Relaxed structures from a DFT study of an O vacancy near the interface of Al2O3 on Al0.25Ga0.75N(0001)

They can include metastable forms and reference structures, such as a clean host or a free molecule. Learned potentials proposed many of the starting structures, and made any amorphous part.

A periodic cell (Al142Ga112H8N150O157, charge +2), relaxed in HSE06:
569
Lattice="11.037 11.47 0 -11.92 11.47 0 -0.3357 -0.4538 23.5157" pbc="T T T"
N -8.416 12.35 0.023
N 3.055 12.352 0.017
N -6.339 14.645 0.043
N 5.144 14.643 0.036
N 2.534 3.993 0.109
N -0.514 4.781 0.111
N -3.627 5.476 0.064
N 0.806 10.088 0.055
N 8.294 13.857 0.144
N 2.095 15.465 0.137
N -0.963 16.263 0.134
N -4.07 16.964 0.08
N 0.376 21.557 0.08
N 0.368 1.675 0.204
N 4.72 6.29 0.209
N -4.553 8.574 0.196
N 6.931 8.597 0.194
N -0.083 13.152 0.21
N -3.192 13.861 0.168
N 4.276 17.748 0.216
N 1.741 7.08 0.277
N -1.43 7.829 0.303
N -7.526 9.315 0.277
N 3.958 9.33 0.26
N -2.36 10.909 0.337
N 9.128 10.929 0.305
N -5.379 11.623 0.331
N 6.099 11.632 0.322
N 1.299 18.547 0.302
N -1.869 19.317 0.339
Al -6.738 12.924 0.739
Al 4.735 12.925 0.728
Ga -9.729 13.646 0.726
Ga 1.743 13.643 0.73
Ga -4.565 15.185 0.696
Ga 6.913 15.178 0.686
Ga -0.994 2.997 0.751
Ga 1.231 5.254 0.8
Ga -1.9 5.991 0.796
Ga -4.933 6.747 0.789
Al 3.492 7.576 0.845
Ga 0.356 8.352 0.841
Ga -8.901 10.619 0.777
Ga 2.568 10.621 0.755
Ga -0.518 11.337 0.807
Ga -1.441 14.474 0.766
Ga -7.598 15.935 0.765
Ga 3.885 15.924 0.778
Ga 0.786 16.722 0.823
Ga -2.341 17.473 0.822
Ga -5.375 18.239 0.787
Ga -0.956 22.805 0.811
Ga -2.803 9.077 0.895
Ga 8.676 9.102 0.899
Al -5.806 9.825 0.876
Al 5.672 9.837 0.869
Al -3.632 12.179 0.891
Al 7.848 12.182 0.877
Al 3.05 19.032 0.869
Ga -0.077 19.82 0.874
N -0.97 2.971 2.703
N 4.31 4.496 2.727
N -4.965 6.801 2.743
N 6.52 6.806 2.743
N 3.394 7.568 2.732
N -8.932 10.672 2.738
N 2.544 10.675 2.718
N -6.754 12.868 2.684
N 4.724 12.869 2.673
N -9.77 13.641 2.705
N 1.703 13.646 2.707
N -1.413 14.448 2.72
N -4.529 15.202 2.696
N 6.949 15.197 2.685
N 3.867 15.965 2.736
N 1.234 5.308 2.753
N -1.875 6.018 2.752
N 0.383 8.315 2.783
N -2.762 9.092 2.814
N 8.724 9.099 2.82
N -5.827 9.894 2.764
N 5.658 9.896 2.754
N -0.538 11.378 2.752
N 10.945 11.372 2.756
N -3.687 12.156 2.771
N 7.798 12.154 2.757
N 0.791 16.781 2.778
N -2.313 17.494 2.779
N 2.95 19.035 2.757
N -0.052 19.785 2.815
Ga 2.542 3.982 3.338
Ga 4.747 6.293 3.346
Ga 3.861 9.376 3.34
Al 6.056 11.661 3.335
Al -8.482 12.404 3.346
Al 2.993 12.408 3.332
Ga 8.284 13.948 3.346
Ga -6.289 14.67 3.322
Ga 5.189 14.668 3.319
Ga 0.357 1.7 3.351
Ga -0.539 4.753 3.363
Ga -3.654 5.506 3.351
Al 1.674 7.056 3.36
Ga -1.417 7.811 3.374
Ga -4.532 8.582 3.41
Ga 6.952 8.587 3.407
Ga -7.618 9.371 3.367
Ga 0.8 10.123 3.39
Ga -2.322 10.892 3.391
Ga 9.159 10.896 3.397
Al -5.424 11.658 3.35
Ga -0.085 13.174 3.358
Ga -3.193 13.95 3.359
Ga 2.1 15.451 3.351
Ga -0.978 16.224 3.393
Ga -4.094 16.98 3.363
Ga 4.304 17.758 3.363
Al 1.233 18.523 3.398
Ga -1.855 19.287 3.398
Ga 0.362 21.593 3.414
N 6.069 11.664 5.239
N 0.293 1.729 5.314
N -2.715 2.487 5.308
N 2.528 3.989 5.295
N -0.573 4.722 5.322
N -3.687 5.561 5.306
N -6.703 6.334 5.323
N 4.784 6.331 5.309
N 1.65 7.058 5.258
N -1.461 7.856 5.326
N -7.658 9.405 5.326
N 3.828 9.405 5.293
N 0.81 10.144 5.337
N -2.322 10.855 5.349
N -5.415 11.664 5.258
N -8.527 12.374 5.271
N 2.949 12.384 5.251
N -0.145 13.208 5.319
N -3.152 13.96 5.323
N -6.289 14.697 5.285
N 5.186 14.7 5.278
N 2.086 15.464 5.306
N -4.119 17.027 5.322
N 1.207 18.527 5.305
N -4.508 8.581 5.365
N 6.983 8.576 5.364
N -10.668 10.143 5.368
N 9.162 10.852 5.356
N -1.006 16.192 5.358
N -1.891 19.325 5.359
Ga 2.079 2.201 5.926
Al -0.996 2.976 5.923
Ga -4.082 3.751 5.903
Ga 4.307 4.524 5.874
Ga 1.198 5.279 5.912
Ga -1.894 6.046 5.902
Al -4.966 6.824 5.909
Al 6.521 6.821 5.909
Ga -8.064 7.6 5.937
Ga 3.413 7.602 5.895
Ga 0.329 8.348 5.921
Al -2.761 9.104 5.928
Al 8.725 9.103 5.941
Ga -5.864 9.885 5.928
Ga 5.62 9.883 5.902
Al 2.536 10.649 5.912
Ga -3.647 12.166 5.931
Ga 7.83 12.163 5.921
Ga -6.759 12.917 5.91
Ga 4.719 12.915 5.889
Ga 1.64 13.678 5.94
Ga -4.519 15.217 5.918
Ga 3.862 15.994 5.89
Ga -2.327 17.511 5.931
Ga -0.106 -0.07 5.973
Al -8.948 10.645 5.953
Ga -0.546 11.404 5.958
Al -1.432 14.442 5.952
Ga 0.767 16.74 5.96
Ga -0.105 19.821 5.97
N -1.011 2.934 7.834
N 4.244 4.524 7.822
N -1.89 6.045 7.844
N -4.972 6.839 7.8
N 6.521 6.828 7.806
N -2.751 9.128 7.829
N 8.743 9.126 7.848
N 2.547 10.633 7.814
N 4.697 12.939 7.842
N 3.806 15.997 7.833
N 2.027 2.238 7.906
N -4.067 3.729 7.856
N 1.211 5.266 7.881
N -8.068 7.657 7.901
N 3.411 7.653 7.852
N 0.322 8.347 7.872
N -5.925 9.907 7.888
N 5.571 9.896 7.855
N -8.953 10.63 7.879
N -0.521 11.444 7.92
N -3.658 12.203 7.9
N 7.825 12.193 7.888
N -6.787 12.948 7.877
N 1.596 13.724 7.92
N -1.446 14.398 7.871
N -4.507 15.191 7.878
N 0.79 16.728 7.946
N -2.319 17.505 7.881
N -0.109 19.831 7.945
N -0.086 -0.032 7.951
Al -2.76 2.479 8.433
Al 2.518 4.001 8.396
Ga -3.661 5.553 8.448
Ga -6.74 6.325 8.42
Ga 4.732 6.333 8.382
Ga -4.538 8.647 8.441
Ga 6.947 8.647 8.43
Al 3.838 9.409 8.449
Ga -6.316 14.747 8.438
Ga 5.161 14.731 8.421
Al 0.289 1.726 8.507
Ga -0.605 4.751 8.464
Ga 1.653 7.086 8.472
Ga -1.445 7.822 8.491
Al -7.649 9.41 8.507
Ga 0.79 10.122 8.522
Ga -2.303 10.911 8.502
Ga 9.167 10.912 8.522
Ga -5.44 11.693 8.508
Ga 6.033 11.686 8.483
Ga -8.551 12.421 8.516
Ga 2.932 12.416 8.495
Al -0.128 13.183 8.537
Al -3.196 13.947 8.473
Al 2.112 15.464 8.477
Ga -1.029 16.208 8.509
Ga -4.095 17.005 8.469
Ga 1.221 18.55 8.533
Ga -1.883 19.284 8.521
Ga -10.708 10.139 8.608
N -2.743 2.505 10.314
N 2.552 4.015 10.276
N -6.734 6.316 10.346
N 4.734 6.322 10.315
N 3.84 9.452 10.348
N -0.648 4.738 10.433
N -3.694 5.575 10.397
N 1.667 7.072 10.448
N -1.445 7.793 10.443
N -4.566 8.74 10.381
N 6.936 8.728 10.373
N -7.668 9.47 10.427
N 5.987 11.701 10.446
N -3.182 13.985 10.369
N -6.37 14.821 10.398
N 5.132 14.771 10.355
N 2.189 15.477 10.389
N -4.131 17.016 10.43
N 0.242 1.741 10.458
N 0.831 10.077 10.493
N -2.288 10.917 10.458
N 9.184 10.918 10.506
N -5.492 11.727 10.485
N -8.59 12.407 10.517
N 2.902 12.388 10.465
N -0.157 13.18 10.49
N -1.062 16.188 10.489
N 1.228 18.538 10.524
N -1.88 19.245 10.477
N -10.704 10.128 10.705
Ga 1.179 5.254 10.839
Ga -4.109 3.758 10.882
Al 4.234 4.623 10.867
Ga 6.479 6.893 10.895
Ga 3.46 7.647 10.94
Ga 0.777 16.688 10.898
Ga 2.01 2.287 10.973
Al -1.078 2.993 11.008
Ga -4.991 6.899 10.954
Ga -7.997 7.628 11
Ga -2.751 9.137 11.01
Ga 8.739 9.124 11.029
Al -5.898 9.949 10.997
Al 5.578 9.934 10.97
Ga 7.781 12.211 11.031
Ga 4.654 13.015 11.004
Ga -6.824 13.05 11.005
Al -1.478 14.42 11.045
Ga -4.56 15.212 10.967
Al 3.919 16.058 10.979
Ga 0.312 8.293 11.118
Al 2.537 10.633 11.096
Ga -3.655 12.191 11.057
Ga 1.628 13.723 11.06
Ga -0.137 -0.022 11.23
Ga -1.968 6.039 11.15
Al -8.946 10.666 11.193
Ga -0.514 11.322 11.174
Ga -2.399 17.481 11.168
Ga -0.142 19.732 11.19
O 3.945 4.755 12.646
H -3.627 12.251 12.601
H 7.798 12.268 12.568
O 1.03 5.11 12.666
O 6.559 7.298 12.677
O -4.845 7.364 12.721
O 3.846 7.579 12.747
O 5.366 9.905 12.719
O 6.861 14.887 12.71
O 4.271 16.251 12.745
O 0.706 16.436 12.724
O -1.132 2.998 12.833
O -7.578 7.524 12.8
O -2.4 8.983 12.835
O -6.099 9.947 12.759
O 4.283 13.519 12.816
O -7.174 13.644 12.837
O -4.582 14.804 12.85
O 1.849 2.645 12.862
O 2.602 10.802 12.898
O -1.504 14.412 12.88
O -2.812 20.364 12.864
O -2.457 6.109 12.999
O 0.2 7.939 13.037
O -0.241 10.78 12.984
O 1.438 13.885 12.991
O -2.93 17.544 13.025
O -8.883 10.855 13.068
O -0.229 19.317 13.108
O 0 0.014 13.398
Al -8.53 14.681 13.436
Al -3.819 19.045 13.503
Al 0.406 3.683 13.617
Al -3.277 7.643 13.561
Al 5.236 14.867 13.602
Al -2.799 2.84 13.72
Al -6.101 8.274 13.72
Al 5.328 8.288 13.669
Al 0.085 14.998 13.68
Al 3.839 6.161 13.767
Al 0.739 6.436 13.784
Al 4.17 10.703 13.808
Al -3.098 14.231 13.784
Al 3.561 17.526 13.797
Al 0.397 17.79 13.807
Al -0.874 9.258 13.918
Al -7.243 10.704 13.864
Al -6.035 14.552 13.866
Al 2.897 13.623 13.98
Al -10.312 11.117 14.226
Al 1.155 11.191 14.187
Al -1.43 20.352 14.178
O -0.387 5.311 14.594
O 8.233 12.693 14.559
O -0.815 16.777 14.603
O 1.978 17.629 14.644
O 2.308 6.236 14.652
O 6.985 8.458 14.721
O -3.236 12.653 14.65
Al -2.182 5.67 14.808
O 5.079 6.742 14.838
O -4.48 8.526 14.773
Al 9.764 11.798 14.795
O 5.045 11.892 14.767
O 3.744 14.981 14.847
O -7.526 15.186 14.839
Al -2.594 17.111 14.813
O -6.35 6.769 14.913
O -7.164 9.314 14.909
O 4.28 9.294 14.865
O -6.586 11.98 14.919
O -2.436 3.911 15.022
O -1.906 7.537 15.019
O 2.625 12.176 15.009
O 6.298 14.33 15.007
O -2.283 18.986 15.049
O 0.761 9.678 15.104
O 9.445 10.107 15.11
O -1.975 10.163 15.14
O -0.004 12.279 15.065
O -2.875 15.355 15.082
O 0.167 21.081 15.08
O 0.972 3.349 15.273
Al -1.728 11.881 15.288
O -5.123 14.223 15.291
Al 6.581 12.498 15.363
O 0.426 14.81 15.416
O -3.963 5.773 15.546
O -9.809 12.212 15.474
O -4.407 17.243 15.515
Al -4.859 12.428 15.554
Al 7.974 9.465 15.831
Al -3.415 9.459 15.869
Al -4.939 7.186 16.027
Al 6.481 7.154 15.977
O -0.666 1.201 16.218
Al -3.953 4.04 16.17
Al -0.078 4.688 16.298
O 7.118 10.886 16.262
Al 4.075 12.22 16.344
Al -4.346 15.568 16.274
Al -0.549 16.179 16.344
Al 1.036 1.876 16.434
Al 2.326 6.373 16.436
O -4.23 10.913 16.427
Al 1.921 17.809 16.418
Al -7.427 9.004 16.594
Al 4.04 9.025 16.558
Al -7.346 12.245 16.578
Al 0.133 13.383 16.57
Al 3.927 15.312 16.59
Al -7.505 15.401 16.623
O -8.974 8.111 16.673
O 2.507 8.117 16.709
Al 0.99 9.143 16.761
O -1.59 12.73 16.797
O -2.186 17.101 16.837
O 0.297 17.606 16.844
Al 0.538 20.578 16.77
O -1.738 5.609 16.856
O 0.72 6.104 16.877
Al -1.807 7.404 16.973
O -3.484 8.1 17.006
O 5.75 12.789 16.986
Al -2.278 18.879 16.985
O -3.94 19.575 16.97
O 3.397 13.72 17.141
O -8.084 13.786 17.132
O -6.161 7.902 17.231
O 5.302 7.891 17.188
O -5.726 12.701 17.173
O 5.529 15.805 17.231
O 3.295 5.156 17.26
O -0.657 8.769 17.27
O -7.513 10.631 17.343
O 3.989 10.659 17.292
O -5.931 15.89 17.292
O 2.846 16.577 17.274
O -1.113 20.211 17.304
O -0.071 3.309 17.432
Al -1.593 2.183 17.584
O -2.867 3.467 17.552
O -0.624 14.856 17.574
O -3.391 15.127 17.742
Al 6.767 11.683 17.806
Al -4.679 11.643 18.015
O 1.087 12.777 18.008
Al -2.263 13.815 17.993
O 8.32 12.33 18.187
O -10.311 12.867 18.159
O 1.586 9.806 18.349
O -9.901 9.786 18.353
Al -2.362 4.959 18.5
Al -2.812 16.671 18.614
O -3.382 12.53 18.671
Al 2.842 13.683 18.82
O -1.677 7.19 18.87
Al 5.085 7.576 18.93
Al -8.633 13.713 18.877
O -2.173 18.531 18.871
Al -6.399 7.538 18.955
Al -1.178 9.143 18.978
Al -1.593 20.677 18.983
O -5.538 10.603 19.131
O 5.97 10.728 19.063
Al -10.344 11.367 19.135
Al 1.093 11.365 19.111
Al -6.006 16.014 19.128
Al 5.465 15.962 19.052
O 2.14 3.637 19.208
O 3.774 8.742 19.233
O -2.784 9.987 19.185
Al 4.131 10.578 19.213
O -0.614 10.877 19.198
O 1.684 15.044 19.214
O -1.026 22.381 19.15
O -0.908 2.007 19.294
Al 0.318 3.294 19.262
Al 2.939 5.247 19.262
O 4.662 5.917 19.312
O 1.713 6.58 19.33
O -7.728 8.692 19.256
O 8.73 9.964 19.251
Al -7.348 10.52 19.281
Al 2.505 16.665 19.253
O 4.229 17.342 19.286
O 1.261 18.01 19.349
O -0.777 4.797 19.401
Al -0.134 14.805 19.362
O -3.892 4.988 19.516
Al 1.97 8.38 19.524
Al 9.435 11.835 19.486
O -8.432 11.967 19.49
O 2.984 11.981 19.473
O -1.321 13.493 19.512
O -7.11 14.65 19.549
O 4.354 14.631 19.535
O -1.245 16.282 19.526
Al 1.515 19.812 19.535
Al -2.036 11.819 19.597
O -4.361 16.58 19.614
Al -0.163 6.548 19.656
Al -4.318 9.498 19.737
Al 7.135 9.596 19.73
Al -0.603 18.016 19.715
O -4.969 7.928 19.822
O 6.502 8.014 19.799
O 0.168 8.428 19.979
O -0.305 19.87 19.955
O -10.301 11.098 21.02
O 1.167 11.112 21.017
O 0.542 3.453 21.179
O 3.044 5.042 21.186
O -7.478 10.485 21.22
O 4.023 10.527 21.187
O 8.831 11.999 21.199
O -5.197 13.457 21.236
O 6.292 13.474 21.195
O 0.125 14.983 21.238
O 2.621 16.488 21.178
O 2.09 8.587 21.344
O -2.628 11.964 21.307
O -0.661 6.23 21.414
O -9.421 8.562 21.354
O -8.52 13.658 21.408
O 2.974 13.66 21.435
Al -6.683 14.31 21.442
Al 4.792 14.308 21.418
O -6.119 16.144 21.414
O 5.374 16.139 21.398
O -2.511 3.736 21.46
Al -3.864 5.004 21.503
O -4.212 9.606 21.499
O 7.247 9.67 21.497
Al 2.759 11.832 21.548
O -2.973 15.219 21.496
Al -4.313 16.509 21.547
O -1.098 17.746 21.471
O -3.45 6.792 21.592
O -6.655 7.529 21.605
O 4.84 7.553 21.602
O -1.451 9.166 21.614
Al 0.493 9.5 21.615
Al -8.708 11.825 21.564
O -3.891 18.313 21.619
O -1.868 20.665 21.63
Al 2.235 3.544 21.737
Al -0.858 4.421 21.715
Al -1.314 15.918 21.732
Al 0.053 20.971 21.653
Al -4.846 7.94 21.777
Al 6.636 7.989 21.764
Al -3.58 13.488 21.788
Al 7.898 13.497 21.77
Al 1.814 15.01 21.773
Al 4.474 5.811 21.86
Al -7.804 8.884 21.935
Al 3.698 8.924 21.912
Al 4.04 17.255 21.868
Al -1.836 7.421 21.986
Al -2.722 10.359 22.038
Al 8.765 10.401 21.995
Al -2.279 18.927 22.029
H 0.032 1.205 22.7
H -0.427 12.681 22.707
H 1.383 6.649 22.773
H -5.689 11.147 22.822
H 5.788 11.152 22.814
H 0.932 18.117 22.799
